Simulation summary

HSE06 hybrid DFT gives a fluorine dopant on an oxygen site adjacent to an yttrium dopant on a hafnium site in o-HfO$_{2}$ (space group Pca2$_{1}$) (charge +1, spin 1/2, on the O site with 3 Hf at a mean 2.10 Å, about C1 symmetry, nucleus: Y with 6 O at 2.19 to 2.36 Å and 1 F at 2.20 Å, part of the defect, 2.36 Å from the atom with the most spin) (remark: the electron may be partly the host's own) a ∫(ρ↑ − ρ↓) dV over the atom's Voronoi cell of -0.002 electrons, a net s-electron spin within the atom's projector augmented-wave sphere of -0.001 electrons and a d-orbital spin population in the atom's PAW sphere of -0.004 electrons.

HSE06 hybrid DFT gives Au on Si's site next to Ga on Si's site in diamond cubic Si (space group Fd-3m) (charge -1, spin 1/2, about Cs symmetry, nucleus: Si with 3 Si at 2.32 to 2.37 Å and 1 Au at 2.39 Å, with the most spin, mean of 2 alike) a ∫(ρ↑ − ρ↓) dV over the atom's Voronoi cell of 0.192 electrons, a net s-electron spin within the atom's projector augmented-wave sphere of 0.013 electrons, a spin-up minus spin-down p occupation in the atom's PAW sphere of 0.071 electrons and a d-orbital spin population in the atom's PAW sphere of 0.001 electrons.

HSE06 hybrid DFT predicts that a substitutional boron dopant adjacent to a substitutional sulfur dopant in Ge (at the measured lattice, charge 0, spin 1/2, about Cs symmetry, nucleus: Ge with 4 Ge at 2.44 to 2.45 Å, 3.95 Å from the atom with the most spin) has a ∫(ρ↑ − ρ↓) dV over the atom's Voronoi cell of 0.039 electrons, a net s-electron spin within the atom's projector augmented-wave sphere of 0.006 electrons, a spin-up minus spin-down p occupation in the atom's PAW sphere of 0.015 electrons and a d-orbital spin population in the atom's PAW sphere of 0.002 electrons.

HSE06 hybrid DFT gives Cl on O's site next to Zr on Al's site in alpha-Al2O3 (space group R-3c) (charge +1, spin 1/2, about C1 symmetry, nucleus: Zr with 5 O at 2.01 to 2.27 Å and 1 Cl at 2.39 Å, part of the defect and with the most spin) a ∫(ρ↑ − ρ↓) dV over the atom's Voronoi cell of 0.682 electrons, a net s-electron spin within the atom's projector augmented-wave sphere of 0.057 electrons, a spin-up minus spin-down p occupation in the atom's PAW sphere of -0.002 electrons, a d-orbital spin population in the atom's PAW sphere of 0.536 electrons and an atomic f spin population ρ$_{f}$ (PAW sphere) of 0.001 electrons.

HSE06 hybrid DFT gives a germanium dopant on a phosphorus site in InP (charge 0, spin 1/2, about C1 symmetry, nucleus: Ge with 4 In at 2.57 to 2.70 Å, part of the defect and with the most spin) (remark: sensitive to the k-mesh) a ∫(ρ↑ − ρ↓) dV over the atom's Voronoi cell of 0.323 electrons, a net s-electron spin within the atom's projector augmented-wave sphere of 0.002 electrons, a spin-up minus spin-down p occupation in the atom's PAW sphere of 0.166 electrons and a d-orbital spin population in the atom's PAW sphere of 0.002 electrons.

DD-PBE0 on HSE06 geometries predicts that Ga on Si's site next to a vacancy of Si in zinc-blende SiGe (space group F-43m) (an ordered alloy, charge 0, spin 1/2, about C1 symmetry, nucleus: Ge with 3 Si at 2.40 to 2.41 Å, with the most spin) has a ∫(ρ↑ − ρ↓) dV over the atom's Voronoi cell of 0.324 electrons.

r²SCAN on HSE06 geometries gives a calcium dopant on an yttrium site adjacent to an oxygen vacancy in cubic Y$_{2}$O$_{3}$ (space group Ia$\bar{3}$) (charge 0, spin 1/2, on the Y site with 6 O at a mean 2.28 Å, about C1 symmetry, nucleus: Y with 5 O at 2.17 to 2.31 Å, 3.71 Å from the atom with the most spin) a ∫(ρ↑ − ρ↓) dV over the atom's Voronoi cell of 0.128 electrons.

r²SCAN on HSE06 geometries predicts that Mn on Si's site in Si2N2O (space group Cmc21) (charge -1, spin 2, about C1 symmetry, nucleus: Si with 1 O at 1.64 Å and 3 N at 1.67 to 1.74 Å, 3.13 Å from the atom with the most spin) has a ∫(ρ↑ − ρ↓) dV over the atom's Voronoi cell of 0.015 electrons.

r²SCAN on HSE06 geometries gives a calcium dopant on a gallium site adjacent to a silicon dopant on a gallium site in GaN (charge +1, spin 1/2, about C1 symmetry, nucleus: Si with 4 N at 1.73 to 1.80 Å, part of the defect, 5.36 Å from the atom with the most spin) a ∫(ρ↑ − ρ↓) dV over the atom's Voronoi cell of 0.000 electrons.

r²SCAN on HSE06 geometries predicts that a titanium dopant on an aluminum site in AlN (charge 0, spin 1/2, about Cs symmetry, nucleus: Ti with 4 N at 1.96 to 2.06 Å, part of the defect and with the most spin) has a ∫(ρ↑ − ρ↓) dV over the atom's Voronoi cell of 0.849 electrons.

r²SCAN on HSE06 geometries predicts that Sn on La's site in hexagonal La2O3 (space group P-3m1) (charge 0, spin 1/2, about C3v symmetry, nucleus: La with 7 O at 2.35 to 2.71 Å, 3.63 Å from the atom with the most spin, mean of 3 alike) (remark: this charge is never the stable one) has a ∫(ρ↑ − ρ↓) dV over the atom's Voronoi cell of 0.003 electrons.

r²SCAN on HSE06 geometries predicts that a substitutional magnesium dopant adjacent to a substitutional nitrogen dopant in C (space group Fd$\bar{3}$m) (charge 0, spin 1/2, about Cs symmetry, nucleus: C with 4 C at 1.52 to 1.55 Å, 2.3 Å from the atom with the most spin, mean of 2 alike) has a ∫(ρ↑ − ρ↓) dV over the atom's Voronoi cell of 0.039 electrons.

DD-PBE0 on HSE06 geometries gives a germanium dopant on a zirconium site adjacent to an yttrium dopant on a zirconium site in monoclinic ZrO$_{2}$ (space group P2$_{1}$/c) (charge 0, spin 1/2, about C1 symmetry, nucleus: Y with 7 O at 2.16 to 2.59 Å, part of the defect, 4.55 Å from the atom with the most spin) (remark: a lower, rearranged state exists) a ∫(ρ↑ − ρ↓) dV over the atom's Voronoi cell of 0.006 electrons.

DD-PBE0 on HSE06 geometries gives an oxygen dopant on a phosphorus site adjacent to a sulfur dopant on a phosphorus site in GaP (charge +1, spin 1/2, about Cs symmetry, nucleus: P with 4 Ga at 2.35 to 2.37 Å, 2.37 Å from the atom with the most spin, mean of 2 alike) (remark: this charge is never the stable one) a ∫(ρ↑ − ρ↓) dV over the atom's Voronoi cell of 0.081 electrons.

PBEsol on HSE06 geometries predicts that Be on Si's site in α-quartz SiO2 (space group P3221) (charge -1, spin 1/2, about C1 symmetry, nucleus: Si with 4 O at 1.61 Å, 4.25 Å from the atom with the most spin) has a ∫(ρ↑ − ρ↓) dV over the atom's Voronoi cell of 0.001 electrons.

r²SCAN on HSE06 geometries predicts that a sodium dopant on a gallium site in GaAs (charge -1, spin 1/2, about C3v symmetry, nucleus: As with 3 Ga at 2.44 Å and 1 Na at 2.68 Å, with the most spin) has a ∫(ρ↑ − ρ↓) dV over the atom's Voronoi cell of 0.490 electrons.

r²SCAN on HSE06 geometries gives a beryllium dopant on a carbon site in 4H-SiC (space group P6$_{3}$mc) (4H polytype, charge +1, spin 3/2, on the quasi-cubic site of C, about C3v symmetry, nucleus: C with 4 Si at 1.85 to 1.90 Å, 3.09 Å from the atom with the most spin, mean of 3 alike) (remark: this charge is never the stable one) a ∫(ρ↑ − ρ↓) dV over the atom's Voronoi cell of 0.066 electrons.

r²SCAN on HSE06 geometries gives Sc on Hf's site next to Ti on Hf's site in HfZrO4 (space group Pc) (polar orthorhombic phase, Hf and Zr in alternate (001) planes, charge 0, spin 1/2, about C1 symmetry, nucleus: Zr with 7 O at 2.02 to 2.29 Å, 2.28 Å from the atom with the most spin) (remark: a lower, rearranged state exists) a ∫(ρ↑ − ρ↓) dV over the atom's Voronoi cell of -0.008 electrons.

PBEsol on HSE06 geometries gives a vanadium dopant on a silicon site in beta-Si$_{3}$N$_{4}$ (space group P6$_{3}$/m) (charge -1, spin 1, about Cs symmetry, nucleus: Si with 4 N at 1.68 to 1.75 Å, 2.95 Å from the atom with the most spin) a ∫(ρ↑ − ρ↓) dV over the atom's Voronoi cell of 0.006 electrons.

HSE06 hybrid DFT predicts that an iridium dopant on a titanium site in tetragonal SrTiO$_{3}$ (space group I4/mcm) (charge 0, spin 1/2, about C1 symmetry, nucleus: Ti with 6 O at 1.88 to 2.03 Å, 3.91 Å from the atom with the most spin, mean of 2 alike) (remark: some of the distortion may be the host's own) has a ∫(ρ↑ − ρ↓) dV over the atom's Voronoi cell of 0.001 electrons and a d-orbital spin population in the atom's PAW sphere of 0.001 electrons.

HSE06 hybrid DFT gives a platinum dopant on a titanium site in rutile TiO$_{2}$ (space group P4$_{2}$/mnm) (charge +1, spin 1/2, about C1 symmetry, nucleus: Ti with 6 O at 1.82 to 2.12 Å, 2.12 Å from the atom with the most spin) a ∫(ρ↑ − ρ↓) dV over the atom's Voronoi cell of -0.012 electrons, a net s-electron spin within the atom's projector augmented-wave sphere of -0.001 electrons, a spin-up minus spin-down p occupation in the atom's PAW sphere of -0.002 electrons and a d-orbital spin population in the atom's PAW sphere of -0.010 electrons.

DD-PBE0 on HSE06 geometries predicts that a titanium dopant on a hafnium site adjacent to an oxygen vacancy in hafnon (HfSiO$_{4}$) (charge -1, spin 1/2, about Cs symmetry, nucleus: Ti with 7 O at 2.11 to 2.27 Å, part of the defect and with the most spin) has a ∫(ρ↑ − ρ↓) dV over the atom's Voronoi cell of 0.950 electrons.